* trigonal Cd5ZnS6 (P3m1, trigonal): optB86b-vdW+U calculated band gap 1.1 eV
* MgCdSnS3 (P3m1): DFT-HSE06 calculated band gap 1.2 eV
* SrMg2Ag4 (I4/mmm): DFT-r2SCAN energy of formation -0.2 eV per atom
* FeCd2Ag (P4/mmm): DFT-PBEsol (remark: without LO-TO splitting) top optical phonon 206 cm⁻¹
* monoclinic In3Ga3SSe5 (Cm, monoclinic): HSE06+D3(BJ) calculated smallest direct gap 1.487 eV, hole mass (harmonic mean over directions) 0.291 m_e, shear modulus (Hill average) 19.78 GPa, Young's modulus (Hill average) 49.64 GPa, Poisson's ratio (Hill average) 0.255
* triclinic SbSe2S3F (P1, triclinic): rVV10 energy of formation -0.5 eV per atom
* rhombohedral NaLi2As (R3m, rhombohedral): PET-OMat-S (machine-learned potential) lowest optical phonon at the zone centre (negative if imaginary) 97.74 cm⁻¹, mean lattice thermal conductivity at 300 K 2.086 W/(m K), lattice thermal conductivity across the c axis at 300 K 2.530 W/(m K), lattice thermal conductivity along the c axis at 300 K 1.196 W/(m K), mean lattice thermal conductivity at 300 K with a single isotope of each element 2.090 W/(m K)
* orthorhombic Ga4AlP4Sb (Imm2, orthorhombic): TASK hole mass (harmonic mean over directions) 0.307 m_e